| Crystal | Case | Functional | Remark | Defect-induced shift in the O 1s binding energy of the same atom [eV] |
|---|---|---|---|---|
| amorphous HfO2/amorphous In3GaZn2O8 heterostructure | O atom (bonded to 1 H at 0.98 Å, 1 Zn at 1.99 Å and 1 Hf at 2.12 Å; bonded to the added H; 0.1 Å into the amorphous HfO2 from the interface) at an O vacancy with added 2 H (charge +4; at the interface) in a stack | HSE06 ΔSCF | atoms' shifts narrowly missed their lab check; one small model of the interface; includes a wider rearrangement of the stack; the passivant doesn't stay bonded at the defect | 2.37 |